monoclinic Cr2Al3Na5O10 (#12) by r2SCAN+U → heat of formation -2.62 eV per atom
orthorhombic SnGa2Na2S6 (#43) by r2SCAN+rVV10 → heat of formation -0.96 eV per atom
Cs2EuMg2Te4 (Ibam) by DFT (PBE) → heat of formation -1.13 eV per atom
Al2RuSe4 (Imma), no spin by DFT (r2SCAN) → heat of formation -0.74 eV per atom
CuPt-ordered Ga0.5Al0.5As by r2SCANh → heat of formation -0.57 eV per atom
orthorhombic Ga3Ni5Ba (#63) by DFT (r2SCAN) → heat of formation -0.29 eV per atom
monoclinic ZrLi2Br4Cl2 (#12) by DFT (r2SCAN) → heat of formation -1.83 eV per atom
trigonal Ti2NaCl6 (#162) by rev-vdW-DF2 → heat of formation -1.79 eV per atom
tetragonal Na3BN2 (#136) by DFT (PBE) → heat of formation -0.47 eV per atom
tetragonal Ga5Co2Mn (#131) by DFT (r2SCAN) → heat of formation 0.14 eV per atom
Au3Tl2Te2 (R-3m) by r2SCAN+rVV10 → heat of formation -0.13 eV per atom
rhombohedral FeCoO3 (#148) by r2SCAN+rVV10 → heat of formation -1.51 eV per atom